Calculated properties

When Hg replacing Si in alpha-quartz SiO₂ (charge -1, spin 1/2, about C2 symmetry, nucleus: Hg with 4 O at 1.98 to 2.20 Å, part of the defect and with the most spin) is calculated with HSE (remark: the isotropic part lacks core polarization), the Hg-199 hyperfine principal value with the smallest modulus is -4.06 MHz, the middle principal ¹⁹⁹Hg hyperfine interaction constant by absolute value is -68.8 MHz and the ¹⁹⁹Hg principal hyperfine constant A_3 (largest in magnitude) is 278 MHz.
We ran r2SCAN+rVV10 on the band of the antisymmetric W-F stretch of F bonded to Ru and W (one mode per cell) at the reacting site after the step WF6 → WF5* + F* on Ru(0001) surface with a (2×2) overlayer of O in hcp hollows at 0.25 ML coverage (cell covering 1.0 square nanometres) (remark: the product may have lower forms) and found that its average bond length for the stretching mode is 1.967 Å and its Cartesian spring constant between the bonded atoms along the internuclear axis is 9.8 eV/Å².
When the aqueous cleavage of the Si-Sb bond of Si(OH)3-SbH2 (a cluster model of antimony-doped silicon) by F⁻ (associative pathway, 3 additional explicit waters, etchant concentration 1 mol/L) is calculated with ωB97M-V/SMD//B3LYP-D4 (remark: this method missed its lab check), the Gibbs energy of activation at 25 °C taken as the largest increase from the reactants or any preceding minimum is 36.8 kJ mol⁻¹, the log10 of the pseudo-first-order Eyring rate constant per bond in s⁻¹ at 25 °C and 1 mol/L etchant is 6.3 and the log10 of the dilute-limit bimolecular TST rate constant per bond in M⁻¹ s⁻¹ at 25 °C is 6.3.
When La-substituted polar orthorhombic ZrO₂ with La on 6.25% of cation sites and 1.56% of the O sites vacant to compensate it ((111) epitaxial film, +1% biaxial strain, alloy modeled by one Zr₃₀La₂O₆₃ SQS, polarization reversal of 32 formula units along the lowest path found without constraints) is calculated with r2SCAN+rVV10, the transition-state cell volume normalized per cation site is 34.93 Å3 and the theoretical band-gap energy (at the transition state) is 3.86 eV.
We ran HISS + one-dimensional multiphonon theory with HSE06 coupling on C on Al's site in α-Al2O3 in R-3c (net spin 1 μB at charge 0 and 0 μB at charge -1) (remark: it has rearranged away from the named sites; other routes probably dominate; such values missed their lab check badly, and real capture can be far faster) and found that its hole capture cross section by direct multiphonon emission at 300 K for the defect in charge state -1 is 2.9e-22 cm².
We ran ωB97M-V/SMD//B3LYP-D4 with no outer waters on aqueous [Cr(C2H7NO)(C2H8NO)(OH)(H2O)2]³⁺ (octahedral, quartet, ligand bound by 2 alcohol OH and 1 amine N, protonated at amine N and coordinated alcohol O ×2; ligand, in any protonation state: ethanolamine) and found that its partial charge on Cr from IAO population analysis is 1.52 e, its q_IAO(C₂H₈NO ligand) is 1.08 e, its q_IAO(C₂H₇NO ligand) is 0.48 e, its mean IAO charge of the aqua ligands is 0.20 e, its IAO partial charge of the OH ligand is -0.48 e and its IAO charge on the most positive H is 0.449 e.
We ran ωB97M-V//ωB97X-D3(BJ) on gaseous PdF(hfac) (name: fluoro(hexafluoroacetylacetonato)palladium) and found that its C 2p character of the vertically ionized orbital is 44 %, its O 2p character of the vertically ionized orbital is 38 %, its Pd 4d character of the vertically ionized orbital is 12 % and its RMS radius of the orbital vacated by vertical ionization is 1.9 Å.
When a surface O atom (bonded to 2 Hf, and to Mo of the adsorbate; 0.1 Å below the adsorbate-free surface's top heavy atom) beside intact adsorbed MoF6 on aminated m-HfO₂(001) with 3.8 bridging NH₂/nm² and 3.8 bridging OH/nm² (adsorbate coverage of 0.95 per nm²) is calculated with r2SCAN ΔSCF on r2SCAN+rVV10 geometries (remark: its lab check passed, but had no case like this; the surface is metastable, as it has a lower form; at best metastable, as a reacted form is lower), the initial-state contribution to the O 1s core-level shift relative to the substrate peak is 1.48 eV.
When the aqueous cleavage of the In-As bond of In(OH)2(H2O)-AsH2 (a cluster model of InAs) by OH⁻ (1 further explicit water, etchant at 1 mol/L, an alternative to the lowest path found, hydrolysis) is calculated with r2SCAN-D4/SMD//B3LYP-D4 (remark: this method missed its lab check; the metal has fewer neighbors than in many solids, so may react far more easily than its film; the metal may hold too few waters; with so few waters the barrier may be far off; ωB97M-V's barriers on metals are below measured ones), the Gibbs energy of activation at 25 °C taken as the largest increase from the reactants or any preceding minimum is 102.8 kJ mol⁻¹.
We ran PBE0-D3(BJ)/SMD//B3LYP-D4 on the Si-N bond-breaking reaction in wet etching of silicon nitride by aqueous H₃PO₄ plus H₃O⁺ (cluster model SiH(OH)₂-NHSiH₃) (explicit solvation by 3 extra waters, 1 molar etchant in preassociated form, associative channel) (remark: this method missed its lab check; the change with temperature is unreliable; ωB97M-V's Si-N barriers are far below those from measured etch rates) and found that its log10 of the reaction rate per bond in 1/s from the Eyring equation at 80 °C with the preassociated etchant complex at 1 M is 8.5 and its log10 of the reaction rate per bond in 1/s from the Eyring equation at 160 °C with the preassociated etchant complex at 1 M is 7.5.
When an O vacancy in amorphous In-Ga oxide (In:Ga = 3:1) (mean over 3 sites with 1 In + 2 Ga around the O site) is calculated with HSE (remark: a learned potential made the glass; not checked against measurements; the RPA puts such levels lower in energy; leaves out sites that trap nothing; some of its traps are shallow in r2SCAN, and may ionise in a larger cell), the transition level ε(+2/0) measured down from the CBM is -0.62 eV and the energy of the conduction band minimum relative to the (+2/0) transition level, after any downhill hop at each charge is -0.53 eV.
When In on Ga's site next to a vacancy of Ga in wurtzite GaN in P63mc (net spin 2 μB at charge -1 and 1 μB at charge -2, in a metastable form at charge -2) is calculated with HISS (remark: such values missed their lab check), the ΔE_rel at q = -1, initial geometry q = -2 is 0.69 eV, the electron–phonon coupling strength (Huang–Rhys factor) in charge state -1, from the geometry of charge state -2 is 16, the effective vibrational energy ħΩ of the charge -1 state along the -1/-2 configuration coordinate is 39 meV, the ΔE_rel at q = -2, initial geometry q = -1 is 0.73 eV, the electron–phonon coupling strength (Huang–Rhys factor) in charge state -2, from the geometry of charge state -1 is 16 and the effective vibrational energy ħΩ of the charge -2 state along the -1/-2 configuration coordinate is 42 meV.
We ran B3LYP-D4/C-PCM on the aqueous cleavage of the Si-Si bond of SiF3-SiH(SiH3)2 (a cluster model of silicon) by F⁻ (3 further explicit waters, etchant at 1 mol/L, associative path) (remark: this method missed its lab check) and found that its free energy difference at 25 °C between the two points that fix the ωB97M-V barrier (upper minus lower) is 76.8 kJ mol⁻¹.
When an unsupported 6-cation-layer ZrO₂ (1̄11) slab cleaved from the monoclinic P21/c phase (clean film with 2 Nd on the Zr sublattice and 1 O vacancy per cell (A = 44 Å²), Nd in the second-outermost cation layer) is calculated with PBEsol on r2SCAN+rVV10 geometries (remark: the same calculation in r2SCAN+rVV10 missed its lab check; includes a move of the O vacancy to the surface), the segregation energy from the film center, negative if favorable is -0.445 eV per Nd.
When the reaction Ir(MeCp)(cod)* → Ir(MeCp)* + cod* on Ir(111) precovered with 7.4 O per nm² (1.61 nm² cell, cod: 1,5-cyclooctadiene) is calculated with RPBE//rev-vdW-DF2 (remark: includes a transfer of charge that depends on the cell, and is probably overstated; DFT didn't follow the whole path; the reactant is unbound in this method, so this means little), the activation barrier relative to the adsorbed reactant is 2.08 eV.
We ran RPBE on rescaled r2SCAN geometries on an added boron atom in amorphous Ta₃₆Si₁₄N₅₀ (in one cell, at the most stable site, with nearby atoms Si 2.05, Si 2.15, Ta 2.29, Ta 2.44, Ta 2.59, Ta 2.63, Ta 2.69, Ta 2.92 Å away, without zero-point energy) (remark: not checked against measurements; a learned potential made the glass) and found that its ΔE_sol per atom at the most stable site, referenced to α-B (rhombohedral) is 0.06 eV.
When Zn-site-doped ZnTe (F-43m) with 5.6×10²⁰ Ga atoms per cm³ (3.12% of that sublattice) (periodic impurity array (q = 0), undoped r2SCAN+rVV10 latt. params., w/o SOC) is calculated with TASK on r2SCAN geometries (remark: not checked against measurements), the theoretical undoped band-gap energy E_g0 is 2.639 eV and the theoretical eigenvalue gap between occupied and empty bands of the doped system on the k-mesh used is 0.248 eV.
When an O atom (bonded to 3 Ga; 2.55 Å from the defect) at an O vacancy holding one H (charge -1; as H on metal; the missing O was bonded to 3 Ga; nearest metals Ga at 1.5 Å, Ga at 1.8 Å, Ga at 2.2 Å, Ga at 3.3 Å and Ga at 3.4 Å) in amorphous Ga₂O₃ is calculated with HSE06 on r2SCAN geometries (remark: such values missed their lab check; a learned potential made the glass; metals trap two of the electrons), the ¹⁷O C_Q is 4.64 MHz.
We ran r2SCAN+rVV10 + harmonic transition-state theory on rescaled rev-vdW-DF2 geometries and vibrations on outward F transport at the C49-TiSi₂(021) surface terminated by Si (axes a < c < b, 1.2 F atoms/nm², from its most stable site 2.37 to 4.73 Å deep to that up to 2.37 Å deep) (remark: not checked against measurements; the real surface would probably be partly covered by its own adatoms; metastable, as a structure with a displaced host atom lies lower; a lower route may have been missed; almost no barrier, so only a formal rate) and found that its common logarithm of the first-order rate constant (s⁻¹) at 200 °C is 12.8, its common logarithm of the first-order rate constant (s⁻¹) at 300 °C is 12.8 and its common logarithm of the first-order rate constant (s⁻¹) at 400 °C is 12.8.
When the Ga–N complex (Ga_Zr–N_O) in monoclinic ZrO₂ in P2₁/c (charge -1, spin 1/2, on the O site with 3 Zr at a mean 2.09 Å, about C1 symmetry, nucleus: N with 1 Ga at 1.98 Å and 2 Zr at 2.20 to 2.21 Å, part of the defect and with the most spin) is calculated with HSE (remark: this charge is never the stable one), the ¹⁴N isotropic hyperfine coupling constant is 22.1 MHz, the axial part b of the ¹⁴N hyperfine interaction (A∥ = a_iso + 2b) is 38.0 MHz, the ¹⁴N nuclear quadrupole coupling constant is 5.75 MHz, the asymmetry parameter η is 0.50, the net spin within the atom's Voronoi cell is 0.894 electrons and the integrated s spin density inside the atomic PAW sphere is 0.019 electrons.
In experiments on GaAs (F-43m), the defect level above the valence band is 0.397 eV (for Au, acceptor, substitutional, DLTS). When Au on Ga's site in zinc-blende GaAs in F-43m (in its lowest form at each charge) is calculated with r²SCAN (remark: the spin is unsure), the acceptor ionization energy (0/-1) is 0.28 eV, the pressure dependence of the (0/-1) level above E_V, d(E_T − E_V)/dP is 1 meV/GPa and the d(E_C − E_T)/dp, 0/-1 level is 109 meV/GPa.
When SiClI₂CH₃ + HI → SiClI₃ + CH₄ (gas-phase protonolysis) is calculated with ωB97M-V//ωB97X-D3(BJ) (remark: this method missed its lab check on activation energies), the Δ‡H at 298 K (singlet PES, referenced to separated reactants) is 214.2 kJ mol⁻¹.
When the C–F complex (C_Si–F_C) in 4H-SiC (4H polytype, charge 0, spin 1/2, on the hexagonal site of Si and the quasi-cubic site of C, about Cs symmetry, nucleus: Si with 4 C at 1.88 to 1.90 Å, 2.64 Å from the atom with the most spin, mean of 2 alike) is calculated with DD-PBE0 on HSE06 geometries (remark: the isotropic part lacks core polarization), the isotropic hyperfine constant a(²⁹Si) is -59.4 MHz and the axial component b of the ²⁹Si hyperfine tensor (A∥ = a + 2b) is -3.28 MHz.
We ran r2SCAN on r2SCAN+rVV10 geometries on the reaction P-O + H2S → P-SH + H-O of one molecule with one P-O bond in PSG with a 1:8 P:Si atomic ratio (modeled as Si₃₂P₄O₇₄) (at a typical P–O–P linkage of 132°, breaking bond 1.58 Å, target P bonded to 4 O, leaving O to 2 P) (remark: the same calculation in r2SCAN+rVV10 missed its lab check on reaction energies; the glass is a bond-switching model) and found that its energy of reaction from the separated gas molecule and glass, negative when energetically favored is 1.63 eV.
We ran RPBE on r2SCAN geometries on vacancy-mediated Sb diffusion in MoSi₂ in I4/mmm (substitutional on the Si site, paired with V_Si) (remark: the same calculation in r2SCAN missed its lab check; may not be converged with the cell's size) and found that its extrinsic diffusion activation energy (fixed vacancy concentration) is 0.00 eV.
We ran ωB97X-D3(BJ) on the reactant complex of the gas-phase ligand exchange RhCl(CO)2 + SiF4 → RhF(CO)2 + SiClF3 (singlet) and found that its silicon–chlorine distance for the bond that the reaction forms is 3.10 Å and its Mayer bond order (MBO) of the Si–Cl bond created during the reaction is 0.14.
When the reaction C2H6* → C2H5* + H* on Al/Ru-terminated RuAl(110) is calculated with rev-vdW-DF2 (remark: this method missed its lab check), the activation barrier relative to the adsorbed reactant is 0.63 eV and the transition-state energy relative to the gas-phase reactant is 0.26 eV.
When an O atom (neighbours Ga at 1.81 Å (which has 4 O), Ga at 1.81 Å (4 O); 2.63 Å from the defect) at an O vacancy with one H 3.4 Å away (charge +1; as H on metal; the missing O was bonded to 2 Ga and 1 Zn; the metals nearest to the vacant site are Ga at 1.7 Å, Ga at 2.0 Å, Zn at 2.1 Å, Ga at 3.3 Å and Zn at 3.4 Å) in amorphous Ga-Zn oxide (Ga:Zn = 2:1) is calculated with LAK on r2SCAN geometries (remark: such values missed their lab check; a learned potential made the glass; the sign means little, as η is near 1), the ¹⁷O C_Q is -4.67 MHz and the electric field gradient asymmetry parameter is 0.94.
When a Zn atom (neighbours O at 1.92, 1.93, 1.93 and 2.25 Å; nearest metal In at 3.23 Å; 2.86 Å from the defect) at interstitial H (charge +1; as a hydroxyl; nearest metals In at 2.5 Å, In at 2.6 Å, Zn at 2.7 Å, In at 2.8 Å and Zn at 2.9 Å) in amorphous In-Zn oxide (In:Zn = 2:1) is calculated with r²SCAN (remark: such values missed their lab check; a learned potential made the glass), the ⁶⁷Zn C_Q is 35.7 MHz and the electric field gradient asymmetry parameter is 0.32.
We ran r2SCAN on HSE06 geometries on F on O's site next to La on Hf's site in HfZrO4 in Pc (polar orthorhombic phase, Hf and Zr in alternate (001) planes, charge -1, spin 1/2, on the O site with 1 Hf and 2 Zr at a mean 2.11 Å, about C1 symmetry, nucleus: O with 2 Zr at 2.14 to 2.15 Å and 2 Hf at 2.14 to 2.19 Å, 2.15 Å from the atom with the most spin) (remark: in a test radical the isotropic part was over 25% off the all-electron value) and found that its isotropic hyperfine interaction with the oxygen-17 nucleus is -9.02 MHz and its electron–nuclear dipolar coupling constant T for ¹⁷O (A∥ = A_iso + 2T) is -7.10 MHz.
When an O vacancy holding one H in amorphous In-Nb oxide (In:Nb = 5:1) is calculated with HISS (remark: a learned potential made the glass; not checked against measurements; leaves out levels buried in the valence band; some of its traps are shallow in r2SCAN, and may ionise in a larger cell), the standard deviation over sites of the occupied Kohn-Sham defect level, charge -1 is 0.55 eV.
We ran r²SCAN on N in an interstitial position in TiB₂ in P6/mmm (p(N₂) = 1 bar, compound formation neglected) (remark: not checked against measurements) and found that its common logarithm of the equilibrium N-to-host atom ratio in solid solution at 100 °C is -67.6, its common logarithm of the equilibrium N-to-host atom ratio in solid solution at 400 °C is -39.3 and its common logarithm of the equilibrium N-to-host atom ratio in solid solution at 800 °C is -26.1.